Formula, Functional, Remark, Reaction energy (each species adsorbed separately) [eV]
surface reaction CH3CO* + O* ⟶ CH2CO* + OH* on the Ru(10-15) slab, rev-vdW-DF2, not checked against measurements, 0.12